Computed values

thiospinel NiCo$_{2}$S$_{4}$, +0.8% uniaxial strain along [110]; DFT-PBEsol; electronic density of states near the Fermi level (within about 0.4 eV): 0.519 states/eV per atom; strain energy per atom: 0.369 meV atom⁻¹; stress along the uniaxial loading direction (positive for tension): 1.192 GPa